{"formula": "HfSiO₄ with an amorphous structure", "case": "reaction Si-O + HBr → Si-Br + H-O of one molecule with one Si-O bond, attack on Si in one SiO4 unit, breaking a representative 1.63 Å bond to the O that bridges 1 Si and 1 Hf at 137°", "xc": "r²SCAN+rVV10", "remark": "a learned potential made the glass; other bonds change too; the molecule splits at another bond first", "zero-point correction to the reaction energy (from the free gas and the empty glass) [eV]": 0.15}
{"formula": "GaN (gallium mononitride)", "case": "Cd_Ga–S_N, charge +1, spin 1/2, about C1 symmetry, nucleus: S with 3 Ga at 2.22 to 2.24 Å and 1 Cd at 2.40 Å, part of the defect, 3.48 Å from the atom with the most spin", "xc": "HSE06 hybrid DFT", "quadrupole coupling eQVzz/h of ³³S [MHz]": 5.90, "field-gradient asymmetry η": 0.29, "net spin on the atom (in its Voronoi cell) [electrons]": 0.019, "net p spin on the atom (in its PAW sphere) [electrons]": 0.015}
{"formula": "antipolar orthorhombic (Pbca) ZrO2 with Nd on 6.25% of the cation sites and compensating vacancies on 1.56% of the O sites", "case": "clamped to the polar phase's (001) plane at +2% biaxial strain, in its own lowest orientation, one quasi-random Zr30Nd2O63 cell", "xc": "GGA-PBEsol", "remark": "not checked against measurements", "energy relative to the polar Pca21 film [meV per formula unit]": -13.2}
{"formula": "amorphous Ga-Zn oxide (Ga:Zn = 5:1)", "case": "O atom (bonded to 2 Ga and 1 Zn at 1.83 to 1.97 Å) (the lower in coupling of 2 such), defect-free, quenched sample 7", "xc": "LAK on r²SCAN geometries", "remark": "such values missed their lab check; a learned potential made the glass", "quadrupole coupling C_Q of ¹⁷O [MHz]": 5.07}